Task: estimate the r²SCAN on r²SCAN+rVV10 geometries result for reacted Cl2 (split into 2 × Cl (on Ge)) on H-terminated Ge(100)-(2×1) (one H per dimer atom) (adsorbed at an areal density of 0.78/nm²) (remark: other products may be lower).
Answer: vacuum level (VL) shift due to the adsorbate, referenced to the adsorbate-free surface 0.49 eV

Task: estimate the DD-PBE0 result for an O vacancy holding one H in amorphous In-Nb oxide (In:Nb = 5:1) (mean value over the sites) (remark: a learned potential made the glass; not checked against measurements).
Answer: reaction energy of H$_{2}$ gas with the vacancy to fill it, per H atom, charge 0 empty and +1 filled, Fermi level at the conduction band edge (CBM), negative if favorable 0.10 eV and reaction energy of H$_{2}$ gas with the vacancy to fill it, per H atom, charge +2 empty and +1 filled, Fermi level at the conduction band edge (CBM), negative if favorable -0.34 eV

Q: What does HSE06 at r²SCAN's lattice give for P on Ge's site next to interstitial F in zinc-blende SiGe (F-43m) (an ordered alloy, charge 0, C3v symmetry)?
A: The F–Si bond length at the defect (64-site supercell, single k-point) is 1.762 Å and the average P–Si bond length (3 bonds of the defect P, 64-site supercell, single k-point) is 2.338 Å.

Task: estimate the optB88-vdW//rev-vdW-DF2 result for the surface reaction SiH$_{4}$* + Cl* ⟶ SiH$_{3}$* + HCl* over Si-terminated NiSi$_{2}$(111) with 9.5 nm⁻² of preadsorbed Cl (slab cell with a surface area of 1.15 nm²) (remark: the same calculation in rev-vdW-DF2 missed its lab check on clean surfaces' barriers; the surface itself rearranges; the barrier may be too high, as the path starts above the reactants' lowest state; the layer rearranges into a higher form than its reference, and a lower one may exist).
Answer: activation energy relative to the separately adsorbed reactants 3.05 eV

Task: estimate the one-shot HSE06 on r²SCAN+rVV10 orbitals and geometries result for I41/amd TiO$_{2}$ (anatase) as a freestanding (101) slab 6 cation layers thick (1 Ge (on Ti) per 39 Å² 2×1 cell, clean faces, dopants in the first cation layer) (remark: not checked against measurements; one-shot gaps come out too wide in this compound; the k-mesh can miss a band edge).
Answer: electron affinity of the surface near the dopants 4.37 eV, far-side electron affinity 4.26 eV and calculated energy gap (counting any surface states) 4.14 eV

Task: estimate the r²SCAN+rVV10 result for Be and Zr co-doped wurtzite GaN (25% and 25% of cation sites, respectively) (zero stress, single Ga$_{24}$Be$_{12}$Zr$_{12}$N$_{48}$ SQS, monodomain state) (remark: not checked against measurements).
Answer: e33 piezoelectric coefficient 1.70 C/m², e31 piezoelectric coefficient -0.34 C/m², e15 piezoelectric coefficient -0.12 C/m² and e$_{31}$,f -1.10 C/m²

Task: estimate the r²SCAN + transition-state theory result for interstitial H in amorphous Ga2O3 (180-atom sample no. 6) (remark: a learned potential made the glass; the activation energy is too high, to judge by measurements).
Answer: lg(D / cm² s⁻¹) at 100 °C for q = +1 -22.5, lg(D / cm² s⁻¹) at 200 °C for q = +1 -18.1, lg(D / cm² s⁻¹) at 300 °C for q = +1 -15.2 and lg(D / cm² s⁻¹) at 400 °C for q = +1 -13.2

Task: estimate the HSE06 result for a Ni atom occupying a Ga lattice site (NiGa) in GaP (most stable configuration of each charge state) (remark: not checked against measurements).
Answer: change in defect formation energy at -1.5% volumetric strain under hydrostatic deformation, charge state -2, Fermi level at the VBM -46 meV, change in defect formation energy at +1.5% volumetric strain under hydrostatic deformation, charge state -2, Fermi level at the VBM 41 meV, change in defect formation energy at -2% biaxial strain in the (001) plane, most favorable orientation, charge state -2, Fermi level at the VBM -253 meV, change in defect formation energy at +2% biaxial strain in the (001) plane, most favorable orientation, charge state -2, Fermi level at the VBM -259 meV, ΔE$_{form}$ (-1% strain, uniaxial stress ∥ [110], q = -2, E$_{F}$ at VBM, most stable orientation) -152 meV and ΔE$_{form}$ (+1% strain, uniaxial stress ∥ [110], q = -2, E$_{F}$ at VBM, most stable orientation) -64 meV

Q: What does DD-PBE0 give for interstitial H in amorphous In-Sn-Zn oxide (In:Sn:Zn = 4:1:1) (150-atom sample no. 1, Fermi level at the conduction band minimum, against ½H2) (remark: a learned potential made the glass; not checked against measurements; includes a lasting rearrangement of the glass)?
A: The minimum formation energy across sites in the -1 charge state (O–H configuration with two electrons trapped nearby) is -0.04 eV.

Q: What does r²SCAN give for substitutional Al at the Si site near the interface between SiO$_{2}$ and the polar faces of 4H-SiC (in 4H-SiC, 3.2 Å from interface 1 on the Si face (0001) facing SiO$_{2}$, bonded to 4 C) (remark: one site in one model; shallow levels aren't counted)?
A: The q (stable for all E$_{F}$ in the 4H-SiC gap) is -1 e.

Task: estimate the LDA result for a parallel bilayer of CdCl$_{2}$ sliding from AbC AbC to AbC BcA stacking (stacking sequence read from the bottom up, capital letters denote anions) (remark: not checked against measurements).
Answer: in-plane lattice parameter a constrained to the monolayer value 3.747 Å, sliding barrier out of AbC BcA stacking 12.66 meV per unit cell, sliding barrier per area (out of AbC BcA stacking) 1.041 meV/Å², interlayer sliding barrier out of the AbC AbC stacking 11.28 meV per unit cell and peak interlayer shear stress (out of AbC BcA stacking) 243 MPa

Task: estimate the r²SCAN + T-matrix and Boltzmann transport result for a Co atom occupying an In lattice site (CoIn) in GaInO$_{4}$Zn (#160) (ordered cell, defect charge +1, 1 unpaired e⁻, free-carrier scattering omitted, isotropic average) (remark: this method missed its lab check on dopants that give free carriers; the defect's scattering is probably a little low; leaves out scattering by the defect's spin or reorientation; the change in the bonds probably reaches beyond the atoms calculated; the real, disordered material conducts heat much less well).
Answer: defect density required to reduce the lattice thermal conductivity by 10% at 300 K 8.9e+19 per cm³

Task: estimate the transition-state theory on r²SCAN+rVV10 result for single Se atom on free-standing 1L h-BN with a four-atom vacancy of one B plus its three first neighbours (remark: not checked against measurements; bonds of the sheet break open; only between two bound sites, not for getting free; leaving the opening costs more; rough, by a factor of ten or more; no tunnelling).
Answer: log10 of the hopping rate in 1/s over the barrier through the sheet, from the landing position at 25 °C -5.0, log10 k₀ (s⁻¹) for barrier crossing through the sheet from the landing site at 25 °C 12.3, log10 of the hopping rate in 1/s over the barrier through the sheet, from the landing position at 400 °C 4.7 and log10 k₀ (s⁻¹) for barrier crossing through the sheet from the landing site at 400 °C 12.3

Q: What does LAK on r²SCAN geometries give for an In atom (bonded to 6 O; 3.00 Å from the defect) at interstitial H (charge -1; as H on metal; nearest metals Zn at 1.8 Å, In at 1.9 Å, Ga at 2.6 Å, Ga at 3.0 Å and In at 3.0 Å) in In-Ga-Zn oxide (amorphous, 3:2:1 metal atomic ratio) (remark: such values missed their lab check, which had only other elements; a learned potential made the glass; usually not the lowest form at this charge)?
A: The C_Q (e²qQ/h) of ¹¹⁵In is -137 MHz.

Task: estimate the HSE06 on r²SCAN geometries result for an O atom (neighbours Ga at 1.86 Å (which has 3 O), In at 2.06 Å (5 O), In at 2.21 Å (5 O); 2.45 Å from the defect) at an O vacancy holding one H (charge -1; as H on metal; the missing O was bonded to 2 In and 2 Ga; nearest metals Ga at 1.8 Å, In at 2.3 Å, In at 2.6 Å, Ga at 3.4 Å and Ga at 3.5 Å) in amorphous In-Ga-O with In:Ga = 3:1 (remark: such values missed their lab check; a learned potential made the glass; the structure isn't a minimum in HSE06; it may ionize in a larger cell; metals trap two of the electrons, and in HSE06 such forms are almost never as stable as charge +1; includes a lasting rearrangement of the glass).
Answer: ¹⁷O quadrupole coupling constant (C_Q) 6.35 MHz and electric field gradient asymmetry parameter 0.25

Q: What does transition-state theory on r²SCAN+rVV10 with PBEsol's prefactor give for a single Ta atom adsorbed at a close-packed step of Rh(100) (remark: this method missed its lab check on barriers; the program warned about an electronic state; the slab's magnetism may be an artefact)?
A: The hop frequency per pathway for crossing the descending step at 25 °C is 4e-24 s⁻¹, the hop frequency per pathway for crossing the descending step at 100 °C is 5.9e-17 s⁻¹, the hop frequency per pathway for crossing the descending step at 250 °C is 8.9e-09 s⁻¹ and the hop frequency per pathway for crossing the descending step at 400 °C is 0.00030 s⁻¹.